Calculated properties

orthorhombic Pt2Pd3Mn (space group #65) was studied in r2SCAN, where its mean Bader charge (Mn) equals 1.05 e, its mean Bader charge (Pd) equals -0.09 e and its mean Bader charge (Pt) equals -0.38 e.
triclinic C8H18Cl3O5Pr (space group #2) was studied in r2SCAN+rVV10, where its mean Bader charge (Pr) equals 2.27 e, its mean Bader charge (H) equals 0.12 e, its mean Bader charge (C) equals 0.46 e, its mean Bader charge (O) equals -1.17 e and its mean Bader charge (Cl) equals -0.75 e.